Simulation summary

* AsBi [C2/m]: PBEsol mean distance from the Bi site to its 3 nearest neighbours 2.904 Å
* B4N2PBi [Cm]: r2SCAN mean distance from the Bi site to its 3 nearest neighbours 2.551 Å